1. Ba2 O1 Te1 [P4/nmm], sheared by +3% between the [001] and [100] axes: r²SCAN strain energy per atom 1.027 meV/atom, shear stress component 0.339 GPa
2. H4 La4 S2 Se1 Te1 [C2/m], +2.4% biaxial strain parallel to (001), zero out-of-plane strain: PBEsol strain energy per atom 12.24 meV/atom, average in-plane stress (tensile positive) 4.091 GPa
3. Pb1 Se6 Sn5 [C2/m], sheared by +1.2% between the [001] and [010] axes: HISS strain energy per atom 0.406 meV/atom, shear stress component 0.407 GPa
4. CsCl-type KH, (001) biaxial strain, ε = +1.2%: optPBE-vdW strain energy per atom 0.679 meV/atom, average in-plane stress (tensile positive) 0.615 GPa
5. Cd1 Mg1 S2 [P-4m2], (001) biaxial strain, ε = -2.4%: r²SCAN strain energy per atom 4.781 meV/atom, average in-plane stress (tensile positive) -1.310 GPa
6. Br1 Cl3 Fr6 H2 [Cm], (100) biaxial strain, ε = +3%: PBEsol strain energy per atom 3.145 meV/atom, average in-plane stress (tensile positive) 0.403 GPa
7. Sc2GaN3 [P-3m1], -1% biaxial strain in the (0001) plane: CHGNet 0.3.0 (machine-learned potential) strain energy per atom 1.919 meV/atom, average in-plane stress (tensile positive) -2.800 GPa
8. Ga6P2AsSb3 [P3m1], +3.6% uniaxial strain along [0001]: r²SCAN+SOC strain energy per atom 11.88 meV/atom, uniaxial stress (tension positive) 4.201 GPa
9. Al2 As1 In3 Sb4 [R3m], (10-10) biaxial strain, ε = -2%: r²SCAN strain energy per atom 7.922 meV/atom, average in-plane stress (tensile positive) -2.066 GPa
10. Bi2 Cl2 S1 Te1 [P3m1], +1% uniaxial deformation along [0001]: r²SCAN+D3(BJ) strain energy per atom 0.168 meV/atom, uniaxial stress (tension positive) 0.175 GPa
11. Ge1 In2 Te1 [I-42d], (001) biaxial strain, ε = -0.8%: PBEsol strain energy per atom 0.738 meV/atom, average in-plane stress (tensile positive) -0.462 GPa
12. wolframite-type ScNbO4 [P2/c], +2% uniaxial strain along [001], other dimensions held: PBEsol strain energy per atom 4.137 meV/atom, uniaxial stress (tension positive) 5.709 GPa